crystal; space group; case; functional; result
SrHgO2; R-3m; -; r²SCAN; "ratio of bulk to shear moduli (K/G) 4.59; longitudinal acoustic velocity 3.52 km/s; vt 1.45 km/s; average sound velocity 1.64 km/s; TD 179 K; minimum lattice thermal conductivity κ_min 0.48 W/m-K"
Cr2RuRh; Pmmn; -; r²SCAN; "average QTAIM atomic volume of Cr 10.2 Å3; average QTAIM atomic volume of Ru 16.6 Å3; average QTAIM atomic volume of Rh 16.5 Å3"
La5P4Te; Immm; -; r2SCAN+rVV10; "principal EFG component Vzz at the Te site -6.57 ×10²¹ V/m²; tellurium electric field gradient (EFG) asymmetry parameter 0.03"
CeMnIrO6; P-31c; -; r2SCAN+U; calculated band gap in the presence of spin-orbit coupling 0.00 eV
Ta2RhAu; P4mm; -; r²SCAN; "principal EFG component Vzz at the Rh site -11.0 ×10²¹ V/m²; rhodium electric field gradient (EFG) asymmetry parameter 0.00"
MgNiB4; Pbam; -; r²SCAN; "principal EFG component Vzz at the Mg site 0.38 ×10²¹ V/m²; magnesium electric field gradient (EFG) asymmetry parameter 0.69; size of the Mg NMR quadrupolar coupling CQ 1.85 MHz; highest-frequency Mg NQR line 0.515 MHz; principal EFG component Vzz at the Ni site 4.88 ×10²¹ V/m²; nickel electric field gradient (EFG) asymmetry parameter 0.53"
Sc2MgRh3; P-3m1; -; r²SCAN; "orbital-resolved DOS at EF for Sc 3d (eV⁻¹ per Sc atom) 0.26; orbital-resolved DOS at EF for Rh 4d (eV⁻¹ per Rh atom) 0.13"
NiIrO4; Cmmm; 193Ir Mössbauer spectrum; r²SCAN; isomer shift (IS) at the Ir site relative to Ir metal 0.70 mm/s
Ti4Zn5Ga; C2/m; -; r²SCAN; "orbital-resolved DOS at EF for Ti 3d (eV⁻¹ per Ti atom) 0.78; orbital-resolved DOS at EF for Zn 3d (eV⁻¹ per Zn atom) 0.011; orbital-resolved DOS at EF for Ga 4s (eV⁻¹ per Ga atom) 0.009; orbital-resolved DOS at EF for Ga 4p (eV⁻¹ per Ga atom) 0.19"
LaPd5As2; Immm; -; r²SCAN; "Pd–As nearest-neighbor distance 2.40 Å; La–As nearest-neighbor distance 3.19 Å"
ScZr3Pt2; Pmc2_1; -; r²SCAN; ρλ figure of merit along the worst transport axis 45.4 ×10⁻¹⁶ Ω m²
AcFeTcO6; P312; -; r2SCAN+U; formation energy -2.26 eV per atom